DFT results

CePdAl₃(100) [I4mm], 4.3 Å film; MS-PBEl; N(E) within ~0.2 eV of E_F: 1.564 states/eV per atom
Au₅Zn₂Al₂ [C2/m]; r2SCAN; lattice parameter along the a axis: 13.21 Å; lattice constant b: 4.383 Å; c: 5.399 Å; ρ: 12.93 g cm⁻³; mean nearest-neighbour distance: 2.659 Å; interaxial angle β in the conventional cell: 105.9 deg
Ti₂Co₃NiSi₃Ge [P1]; r2SCAN; cell volume per atom: 12.9 Å3/atom
CaLaCuTe₃ [P2₁/m]; PBEsol; min. optical phonon freq. at Γ (imag. as negative): 26.20 cm-1